Computed values

| Crystal | Space group | Theory | Calculated VBM–CBM gap [eV] |
|---|---|---|---|
| CsAu3TiS4 | No. 215 | HSE06 hybrid DFT | 0.98 |